Calculations on SiGe (F-43m) with In on 1.56% of the Si sites (3.7×10²⁰ cm⁻³) (ordered alloy, periodic array of neutral dopants, at the undoped r2SCAN lattice, no spin-orbit coupling) with LAK on r2SCAN geometries (remark: not checked against measurements) yield a valence band maximum relative to the Fermi level in the undoped crystal with the same hole density and a uniform neutralising background of 0.187 eV.

Calculations on Ga-doped SiGe (F-43m, 2.2×10²⁰ cm⁻³, 0.926% of Ge sites substituted) (periodically doped ordered alloy, neutral impurities, r2SCAN cell parameters from before doping, excluding SOC) with LAK on r2SCAN geometries (remark: not checked against measurements) yield a valence band maximum relative to the Fermi level in the undoped crystal with the same hole density and a uniform neutralising background of 0.134 eV.

Calculations on 4H-SiC:B (P63mc, [B] = 1.0×10²¹ cm⁻³, 2.08% of C sites) (charge-neutral periodic doping, quasicubic site bonded to 4 silicon atoms, cell fixed to the undoped r2SCAN lattice, dopant site symmetry 3m, no spin-orbit interaction) with LAK on r2SCAN geometries (remark: not checked against measurements; another form is close in energy, and other methods may prefer it) yield a valence band maximum relative to the Fermi level of 0.103 eV and an εc − εF of 2.962 eV.

Calculations on Ge-doped InP (F-43m, 6.1×10²⁰ cm⁻³, 3.12% of P sites substituted) (periodic impurity array (q = 0), undoped r2SCAN+rVV10 latt. params., w/o SOC) with DFT (r2SCAN) (remark: not checked against measurements) yield a valence band maximum relative to the Fermi level of 0.148 eV and an εc − εF of 1.125 eV.

With TASK on r2SCAN geometries, we obtain for GaN:Mg (P6_3mc, N_Mg = 6.1×10²⁰ cm⁻³, substitutional on 1.39% of the Ga sublattice) (neutral dopants arranged periodically, fixed undoped r2SCAN cell, without spin-orbit interaction) (remark: not checked against measurements) a valence band maximum relative to the Fermi level of 0.090 eV and an εc − εF of 3.080 eV.

Calculations on Zn-doped GaAs (F-43m, 6.9×10²⁰ cm⁻³, 3.12% of Ga sites substituted) (neutral dopants arranged periodically, fixed undoped r2SCAN cell, without spin-orbit interaction) with DFT (r2SCAN) (remark: not checked against measurements) yield a valence band maximum relative to the Fermi level in the undoped crystal with the same hole density and a uniform neutralising background of 0.224 eV.

Calculations on Al-doped Ge (Fd-3m, 6.8×10²⁰ cm⁻³, 1.56 at.% substitutional Al) (periodically repeated neutral dopants, lattice constants fixed at the undoped r2SCAN values, no SOC, L-point conduction band edge) with HSE06 on r2SCAN geometries (remark: not checked against measurements) yield a valence band maximum relative to the Fermi level in the undoped crystal with the same hole density and a uniform neutralising background of 0.326 eV.

With HSE06 on r2SCAN geometries, we obtain for F-43m InAs with [Mg_In] = 1.1×10²¹ cm⁻³ (6.25% of In sites) (periodic impurity array (q = 0), undoped r2SCAN+rVV10 latt. params., w/o SOC) (remark: not checked against measurements) a rigid-band Fermi energy measured downward from the valence band edge of the dopant-free host at matched hole density of 0.295 eV and a D(EF) for rigid bands of the pure host at matched hole density of 6e+21 per eV per cm³.